First-principles data

Calculations on LaBiO4 in C2/c with r2SCAN meta-GGA yield a bulk modulus of 124 GPa.
With r2SCAN+rVV10, we obtain for Cl$_{2}$I$_{2}$Ta in Immm a bulk modulus of 19 GPa.
With r2SCAN meta-GGA, we obtain for B$_{2}$HMoTeTi$_{4}$ in C2/m a bulk modulus of 180 GPa.
Calculations on O$_{7}$Tm$_{2}$V$_{2}$ in P$\bar{1}$ with r2SCAN+U yield a bulk modulus of 123 GPa.
With r2SCAN+rVV10, we obtain for LaN$_{3}$OTh$_{2}$ in R$\bar{3}$m a bulk modulus of 150 GPa.
Calculations on Rh$_{2}$TcTi$_{3}$ in P4/mmm with r2SCAN meta-GGA yield a bulk modulus of 210 GPa.
Calculations on AlB$_{6}$Mn$_{5}$ in P2$_{1}$/m with r2SCAN meta-GGA yield a bulk modulus of 224 GPa.
Calculations on C$_{8}$Mo$_{2}$N$_{7}$PtTa$_{8}$W$_{6}$ in P$\bar{6}$m2 with DFT (PBEsol) yield a bulk modulus of 366 GPa.